Computed values

Calculations on hcp-Re symmetric tilt GB, GB plane (112̄2), tilt axis [11̄00] with PBEsol (remark: not checked against measurements) yield a separation work of 7.23 J m-2.

Calculations on the Σ39 (752)[-111] symmetric tilt grain boundary in CsCl-type IrAl with PBEsol (remark: not checked against measurements) yield a separation work of 3.35 J m-2.

With RPBE, we obtain for the Σ41 (540)[001] symmetric tilt grain boundary in fcc Ag (remark: not checked against measurements; a lower structure may exist; may depend on the cell's size) a separation work of 1.12 J m-2.

Calculations on the fcc Ir(111) junction with an O areal density of 27.8 × 10¹⁸ m⁻² between the two Ir leads (listed from the bottom up, close-packed rows parallel, the two leads twinned) with RPBE (remark: the same calculation in r2SCAN missed its lab check; an idealized interface) yield a W_sep at the weakest cut of 0.78 J m-2.